compound	case	theory	remark	shortest bond from adsorbate N to surface W [Å]	largest change in N-N bond length on adsorption [Å]	largest change in N-O bond length on adsorption [Å]
N2O on the 0.5 ML threefold-O (2×1) precovered W(110) surface	molecular adsorbate, areal density 0.88 nm⁻²	r2SCAN+rVV10	at best metastable, as a reacted form is lower in r2SCAN+rVV10	2.04	0.301	0.012